Simulation summary

Tl2SrO4 in Pnma
functional: DFT-r2SCAN
shear elastic modulus: 45 GPa
Young's modulus: 119 GPa

BeIr in No. 187
functional: DFT-r2SCAN
shear elastic modulus: 132 GPa
Young's modulus: 337 GPa